Task: estimate the GGA-PBEsol result for ZrTiZn10 in C2/m.
Answer: isotropic aggregate VP 4.873 km/s, polycrystalline shear wave velocity 2.688 km/s and Debye temperature ΘD from the average sound velocity 363.3 K

Q: What does HSE give for Zn5S4Te in P3m1?
A: The V/N is 22 Å^3/atom.